{"compound": "Ti3HfSi4", "space_group": "Pmn2_1", "system": "20% unlike-species pairs, Pmn21 ordering", "method": "MACE-MPA-0 (machine-learned potential)", "total energy with respect to the P21/m configuration with 30% unlike-atom pairs [meV/atom]": -9.368}